Computed values

crystal, symmetry, case, theory, remark, "Ta-rich equilibrium activation enthalpy of interstitial diffusion, with its most stable site as the zero of energy [eV]", "N-rich equilibrium activation enthalpy of interstitial diffusion, with its most stable site as the zero of energy [eV]"
NTa, P-62m, "dissolved Ga, chemical potentials bounded by the elemental phases or spontaneous vacancy formation, competing compounds not considered", RPBE on r2SCAN geometries, not checked against measurements; may not be converged with the cell's size; this route is in doubt, 7.52, 9.48